Computed values

Q: What does HISS give for Zn on Si's site near the interface of amorphous SiO2 on amorphous InGaZnO4 (model 2) (1.9 Å into the amorphous SiO2 from interface 2, at a site bonded to 4 O) (remark: one site in one model; shallow levels aren't counted; includes a wider rearrangement of the stack)?
A: The stable defect charge at E_F − E_V = 0, with E_V that of a-InGaZnO4 is 0.00 e and the q(E_F = E_CBM), a-InGaZnO4 is -2 e.

Q: What does r2SCAN meta-GGA give for missing O atom with N added, near the boundary of amorphous Al2O3 on amorphous InGaZnO4 (5.1 Å into the a-Al2O3 from interface 2) (remark: one site in one model; shallow levels aren't counted; the defect moves or rebonds away from this site; a nearby site is lower; a lower state of another sort isn't counted; includes a wider rearrangement of the stack; a more oxidized form may be more stable)?
A: The stable defect charge at E_F − E_V = 0, with E_V that of a-InGaZnO4 is 5 e.